Calculated properties

Calculations on CrMnPGe (space group Cm) (-2% uniaxial strain along [100]) with DFT-PBEsol (remark: doubtful) yield a magnetic moment of 0.0 μ_B/atom. With WC, we obtain for Sr₂TiRuO₆ (space group P4/mbm, no. 127) ((001) biaxial strain, ε = +2%) a magnetic moment of 0.2 μ_B/atom. With DFT-PBEsol, we obtain for Cu₆FeGeS₈ (space group F4̄3m, no. 216) ((001) biaxial strain, ε = -1.6%) a magnetic moment of 0.2 μ_B/atom. Calculations on CoPdNi2 (space group Pmm2) (-1.2% biaxial strain in the (010) plane) with DFT-PBEsol yield a magnetic moment of 0.9 μ_B/atom. With DFT (r2SCAN), we obtain for ordered CoGe₀.₁₂₅Si₀.₈₇₅ (space group Pm, no. 6) a magnetic moment of 0.2 μ_B/atom. Calculations on Fe₂CoPd (space group P4/mmm, no. 123) (ε_[100] = +1.6%, uniaxial) with DFT (r2SCAN) yield a magnetic moment of 2.1 μ_B/atom. Calculations on Ti₂V₂Mn₂FeCo (space group P4mm, no. 99) with DFT-PBEsol yield a magnetic moment of 0.1 μ_B/atom. Calculations on Na₅NiSO₂ (space group P4/mmm, no. 123) ((100) biaxial strain, ε = -2%) with DFT-PBEsol yield a magnetic moment of 0.1 μ_B/atom. Calculations on NaCo2BiO6 (space group P4mm) with PBE+U yield a magnetic moment of 0.0 μ_B/atom. Calculations on BiMnS₃ (space group C2/m, no. 12) ((010) biaxial strain, ε = +2.25%) with rev-vdW-DF2 yield a magnetic moment of 0.0 μ_B/atom. With DFT-PBE, we obtain for PtMn₃ (space group Pm3̄m, no. 221) (remark: not the ground state) a magnetic moment of 0.5 μ_B/atom. With DFT-PBE, we obtain for MnNiBi₂ (space group P3̄m1, no. 164) a magnetic moment of 1.0 μ_B/atom. Calculations on Mn₂PdAu (space group Fm3̄m, no. 225) with DFT (LDA) (remark: not the ground state) yield a magnetic moment of 2.0 μ_B/atom. With DFT (LDA), we obtain for ordered CoS₀.₅Se₀.₅ (space group P4mm, no. 99) a magnetic moment of 0.0 μ_B/atom. Calculations on ordered Na₀.₅Li₀.₅FeF₃ (space group Amm2, no. 38) (ε_[100] = +0.5%, uniaxial) with DFT-PBEsol yield a magnetic moment of 0.8 μ_B/atom. Calculations on CuCo₂O₄ (space group Fd3̄m, no. 227) with DFT-PBE yield a magnetic moment of 0.1 μ_B/atom.